Ga5Al3Se8 (P3m1), +3% biaxial strain in the (0001) plane / HSE06@PBE / theoretical bandgap 1.24 eV